DFT results

LAK on r²SCAN geometries predicts that an In atom (bonded to 5 O; 3.34 Å from the defect) at an O vacancy holding one H (charge -1; as H on metal; the missing O was bonded to 3 Ga; nearest metals Ga at 1.6 Å, Ga at 1.7 Å, Ga at 2.1 Å, Ga at 3.4 Å and Ga at 3.5 Å) in a-In–Ga–Zn–O with cation ratio In:Ga:Zn = 1:4:1 (remark: such values missed their lab check, which had only other elements; a learned potential made the glass; metals trap two of the electrons, and in HSE06 such forms are almost never as stable as charge +1) has a ¹¹⁵In NQCC (C_Q) of 291 MHz.
RPBE//rev-vdW-DF2 predicts that CH$_2$OH* on Mo(110) at an EtCp precoverage of 2.3 nm⁻² (in-plane cell area 1.75 nm²) (remark: the same calculation in rev-vdW-DF2 missed its lab check on clean surfaces) has a formation energy E$_f$ with respect to gaseous CH$_4$, H$_2$O and H$_2$ of 2.08 eV.
r²SCAN+rVV10 gives an isolated Sn adatom on the clean p(2×2) buckled-dimer Ge(100) surface (adsorption only, no surface reaction) (remark: this method missed its lab check) an adatom binding energy E$_b$, free-atom reference (positive = bound) of 3.19 eV.
ωB97M-V/C-PCM//B3LYP-D4 predicts that Si–O bond cleavage in Si(OSiH$_3$)$_3$-OH (a cluster model of SiO$_2$) by NH$_2$O⁻ in aqueous solution (with 3 extra explicit water molecules and 1 M etchant, via an associative route) (remark: this method missed its lab check) has a Gibbs energy of activation at 25 °C taken as the largest increase from the reactants or any preceding minimum of 87.2 kJ/mol and a log10 of the per-bond transition state theory rate in s⁻¹ at 25 °C in 1 M etchant of -2.5.
RPBE//r²SCAN+rVV10 predicts that the ligand transfer F* + Si(CH3)4 → CH3* + SiF(CH3)3, which hands CH3 to a top Ga atom (originally bonded to 5 F) on amorphous-phase GaF$_3$ (surface area of 1.39 nm² per cell) (remark: r2SCAN+rVV10 missed its lab check on barriers; one site of one small amorphous model; the product has a lower form) has an E$_a$,overall (largest rise from any state to a later one, incl. desorption) of 1.57 eV.
rev-vdW-DF2 predicts that SiH$_3$ on Ru(0001) with 6.9 preadsorbed Cl atoms per nm² (in-plane cell area 1.02 nm²) (remark: this method missed its lab check on clean surfaces) has a formation energy relative to SiH$_4$(g) and H$_2$(g) of -1.06 eV and a coverage-induced change in adsorption energy from the clean surface (positive if weaker) of 1.54 eV.
r²SCAN+rVV10 gives the band of the skeletal bend at CH bonded to two C and Ru (mixed with the skeletal bend at Ru bonded to six C and N; skeletal bend at C bonded to O and Ru; the lower in wavenumber of 2 such; 2 modes per cell) at the reacting site after the step Ru(chd)(CO)3 → Ru(chd)(CO)2* + CO (chd = 1,3-cyclohexadiene) on NH$_2$/NH-terminated β-Si$_3$N$_4$(0001) (6.0 NH$_2$ nm⁻², 6.0 NH nm⁻²) (in-plane cell area of 1.5 nm²) (remark: the product may have lower forms) a proportion of the band due to the named motion of 37 %.
r²SCAN on HSE06 geometries gives Ge on Al's site next to La on Al's site in alpha-Al2O3 (space group R-3c) (charge 0, spin 1/2, about C1 symmetry, nucleus: O with 3 Al at 1.87 to 2.00 Å and 1 Ge at 2.15 Å, 2.15 Å from the atom with the most spin) (remark: this charge is never the stable one) an eQV_zz/h at the ¹⁷O nucleus of 2.15 MHz and a N↑ − N↓ in the atom's Voronoi cell of 0.053 electrons.